DFT results

crystal & symmetry & system & functional & surface energy per unit area [J/m²] \\
\hline
HgSb$_2$ & P$\bar{3}$m1 & (0001) slab & r²SCAN & 0.23 \\